First-principles data

At the HSE level, BaVF7 (P21/m) shows a calculated electronic band gap of 4.3 eV.

At the r²SCAN level, orthorhombic ScPtZn2 (Pmmn) shows a real part ε1 of the complex permittivity for 633 nm light of 2.9 and an imaginary part of the relative permittivity at 633 nm of 26.

At the r²SCAN level, rhombohedral CaY4Se5 (R-3m) shows a daylight transmittance of a 10 nm film of 80 %, a spectral width of the indefinite-permittivity range of 0.13 eV and an interband ε2 averaged over 800–2500 nm of 18.

At the r2SCAN+rVV10 level, Ra2AgBr6 (P21/c) shows a modulus of the Ag atomic spin moment with SO coupling of 0.30 Bohr magnetons and a net μ_spin (SOC) of 0.99 μB per formula unit.

At the r²SCAN level, monoclinic Mn3Al4 (C2/m) shows a compression modulus of 73 GPa.

According to r2SCAN+U, monoclinic Pu2Br3F (C2/m) has a fully spin-polarised energy range at the top of the valence band of 4.01 eV and an opposite-spin conduction band edge above the CBM of 0.67 eV.

At the r²SCAN level, tetragonal Ca2Pd4AgSb3 (P-4m2) shows an E_form of -0.7 eV per atom.

At the r²SCAN level, Ca2AgSi2 (C2/m) shows a volume-specific absorption cross-section σ_abs/V of a small sphere in H₂O (400–700 nm) of 12 μm²/μm³ and a volume-specific absorption cross-section σ_abs/V of a small sphere in H₂O (700–1350 nm) of 6.8 μm²/μm³.